{"compound": "bare W(110) surface", "system": "surface W atom (bonded to 10 W, and to C and Cu of the adsorbate; level with the adsorbate-free surface's top heavy atom) beside the adsorbed product of the step Cu(acac)2 → Cu(acac)* + acac*, at a coverage of 0.88/nm²", "method": "RPBE ΔSCF on r²SCAN+rVV10 geometries", "remark": "its lab check passed, but had no case like this; the product may have lower forms", "W 4f7/2 binding energy (referenced to the Fermi level, calibrated to one measured line) [eV]": 31.20, "W 4f7/2 chemical shift referenced to the substrate's own W 4f7/2 line [eV]": -0.19}